First-principles data

Calculations on orthorhombic MoBi$_{2}$Te$_{2}$ (space group No. 25) with r2SCAN+rVV10 yield a density of 8.69 g/cm³, an energy above competing phases of 81 meV/atom, a cohesive energy of 3.34 eV/atom and a states at Fermi level of 0.179 per eV per atom. With r2SCAN+D4, we obtain for trigonal Ti$_{2}$ScN$_{2}$ (space group No. 164) a density of 4.67 g/cm³, an energy above competing phases of 119 meV/atom and a states at Fermi level of 0.53 per eV per atom. Calculations on OsGaAs (space group C2/m) with r2SCAN+rVV10 yield a density of 11.80 g/cm³, an energy above competing phases of 178 meV/atom, a cohesive energy of 5.01 eV/atom and a states at Fermi level of 0.07 per eV per atom. With r²SCAN, we obtain for cubic In$_{4}$AsSe$_{3}$ (space group No. 221) a density of 6.55 g/cm³, an energy above competing phases of 118 meV/atom, a cohesive energy of 2.99 eV/atom and a states at Fermi level of 0.35 per eV per atom. With r²SCAN, we obtain for Na2Li2NbO4 (space group P2/c) a density of 3.31 g/cm³, an energy above competing phases of 69 meV/atom, a cohesive energy of 4.79 eV/atom and a states at Fermi level of 0.05 per eV per atom. Calculations on Be3Sn2P4Se (space group P1) with r²SCAN yield a density of 3.99 g/cm³, an energy above competing phases of 43 meV/atom and a cohesive energy of 3.78 eV/atom. As measured, HfO2 (phase not stated) has a density of 10.2 g/cm³ and a cohesive energy of 7.98 eV per atom (atomization enthalpy at 298 K, from measured heats, thermochemical cycle). Calculations on cotunnite HfO$_{2}$ with r²SCAN yield a density of 11.76 g/cm³, an energy above competing phases of 116 meV/atom and a cohesive energy of 7.70 eV/atom. With r²SCAN, we obtain for MgBe2Sc2Ti2O10 (space group P21/c) a density of 3.76 g/cm³, an energy above competing phases of 6 meV/atom and a cohesive energy of 6.62 eV/atom.